Computed values

Ba2CaOsO6 (space group Fm-3m), at 3 GPa / LAK / density of states within about 0.2 eV of the Fermi energy 0.700 states/eV per atom / maximum atom-resolved spin moment 0.000 Bohr magnetons